Computed values

compound & system & functional & remark & net Mo GPC at 200 °C [atoms/nm²] \\
\hline
thermal atomic layer deposition of Mo on Mo(110) from MoF5 and N2H4, with MoF5 dosed first & doses: 10 Pa for 2 s then 100 Pa for 10 s, with 5 s purges & a mean-field microkinetic model on r²SCAN+rVV10//rev-vdW-DF2 (worse than guessing on published processes) & this model missed its lab check; saturation is unsure, as dense layers rebuild the surface; unlimited, CVD-like growth from an endless supply of gas, with solid MoN favoured; the outcome rests on a by-product's vapour pressure, which is very unsure & 0.71 \\